{"formula": "monoclinic Sr2HfSe4", "sg": "No. 11", "case": "at the lattice parameters of Ba2HfSe4", "xc": "HSE06", "remark": "doubtful", "conduction-band effective mass [m₀]": 0.67}
{"formula": "orthorhombic CdSnMg2O4", "sg": "No. 25", "xc": "r2SCAN", "conduction-band effective mass [m₀]": 0.41}
{"formula": "trigonal Mg5BeS3Se3", "sg": "No. 156", "xc": "MS1", "conduction-band effective mass [m₀]": 0.27}
{"formula": "orthorhombic SrCa2MoN4", "sg": "No. 31", "case": "P = 4 GPa", "xc": "PBEsol", "remark": "doubtful", "conduction-band effective mass [m₀]": 1.35}
{"formula": "orthorhombic Ca2MgSe3", "sg": "No. 71", "xc": "r2SCAN", "remark": "doubtful", "conduction-band effective mass [m₀]": 0.42}
{"formula": "wolframite-type scandium tantalate", "case": "-2.4% strain applied along the [010] axis", "xc": "vdW-DF-C09", "remark": "doubtful", "conduction-band effective mass [m₀]": 2.03}
{"formula": "tetragonal NaAlSiS4", "sg": "No. 82", "xc": "HSE06", "remark": "doubtful: two programs disagree under PBEsol", "conduction-band effective mass [m₀]": 0.86}
{"formula": "rhombohedral MgCdSTe", "sg": "No. 160", "xc": "PBEsol", "conduction-band effective mass [m₀]": 0.13}
{"formula": "GaAl3SbAs3", "sg": "P3m1", "xc": "r2SCAN", "conduction-band effective mass [m₀]": 0.10}
{"formula": "monoclinic C3H5AuFN", "sg": "No. 11", "xc": "rVV10", "conduction-band effective mass [m₀]": 1.66}
{"formula": "orthorhombic BaCaCdP2", "sg": "No. 36", "case": "at the lattice parameters of BaCaZnP2", "xc": "PBEsol+D3", "conduction-band effective mass [m₀]": 0.35}
{"formula": "orthorhombic InAl3P4", "sg": "No. 38", "case": "at the lattice parameters of GaAl3P4", "xc": "PBEsol", "conduction-band effective mass [m₀]": 0.32}
{"formula": "tetragonal MgBeZn2S4", "sg": "No. 121", "xc": "HSE06", "conduction-band effective mass [m₀]": 0.25}
{"formula": "tetragonal CdPb4Te5", "sg": "No. 139", "xc": "PBEsol", "remark": "doubtful: the gap is so narrow that the bands may be inverted", "conduction-band effective mass [m₀]": 0.14}
{"formula": "cubic BeHg3S4", "sg": "No. 215", "case": "P = 0.5 GPa", "xc": "rMGGAC", "conduction-band effective mass [m₀]": 0.17}
{"formula": "PbGeSi4N8", "sg": "Pm", "xc": "WC", "conduction-band effective mass [m₀]": 0.59}
{"formula": "orthorhombic Ag2SiSSe2", "sg": "No. 36", "xc": "PBEsol", "conduction-band effective mass [m₀]": 0.14}
{"formula": "trigonal SrHfTeO6", "sg": "No. 149", "xc": "N12", "conduction-band effective mass [m₀]": 0.58}
{"formula": "C5H4O3", "sg": "P21/c", "case": "at 6 GPa", "xc": "rVV10", "conduction-band effective mass [m₀]": 2.31}
{"formula": "hexagonal CaCdPH", "sg": "No. 186", "case": "ε_biax = -1% in the (0001) plane", "xc": "LDA", "conduction-band effective mass [m₀]": 0.44}
{"formula": "tetragonal NaLiHgTe2", "sg": "No. 119", "xc": "PBEsol", "remark": "doubtful: the gap is so narrow that the bands may be inverted", "conduction-band effective mass [m₀]": 0.05}
{"formula": "C10H6O6", "sg": "C2/c", "case": "at 4.5 GPa", "xc": "HSE06+D3(BJ)", "conduction-band effective mass [m₀]": 2.13}
{"formula": "rhombohedral Li2TaNbO6", "sg": "No. 146", "xc": "r2SCAN", "remark": "doubtful", "conduction-band effective mass [m₀]": 1.33}
{"formula": "CdTiN2", "sg": "I-42d", "case": "on the lattice of ZnTiN2", "xc": "PBEsol", "conduction-band effective mass [m₀]": 0.48}
{"formula": "trigonal Li2Ti7Nb6O30", "sg": "No. 143", "case": "-3% strain applied along the [1-100] axis", "xc": "r2SCAN", "remark": "doubtful", "conduction-band effective mass [m₀]": 2.81}
{"formula": "CsSnSbBr6", "sg": "P312", "xc": "HSE06", "conduction-band effective mass [m₀]": 0.68}
{"formula": "orthorhombic RbKS", "sg": "No. 62", "xc": "r2SCAN", "conduction-band effective mass [m₀]": 0.32}
{"formula": "rhombohedral Mg3In2O6", "sg": "No. 160", "xc": "LDA", "conduction-band effective mass [m₀]": 0.28}
{"formula": "C12H4F4Cl2Se2", "sg": "P-1", "xc": "rVV10", "remark": "doubtful", "conduction-band effective mass [m₀]": 6.14}
{"formula": "CdZn5SSe5", "sg": "P3m1", "case": "-2.4% uniaxial strain along [11-20], other dimensions held", "xc": "r2SCAN", "conduction-band effective mass [m₀]": 0.14}
{"formula": "monoclinic MgBi2O4", "sg": "No. 12", "case": "P = 6 GPa", "xc": "HSE06", "conduction-band effective mass [m₀]": 0.69}
{"formula": "YGaO3", "sg": "P4mm", "xc": "rev-vdW-DF2", "conduction-band effective mass [m₀]": 0.32}